Simulation summary

Li7Ti10Ni11Al11 [Pmm2]
functional: r2SCAN
remark: the magnetic order is undecided
maximum local magnetic moment: 0.27 μB
saturation magnetization: 0.01 T
spin polarization ratio at the Fermi energy (absolute value): 37 %
energy change from FM to the most stable non-FM ordering: 0.0 meV per magnetic atom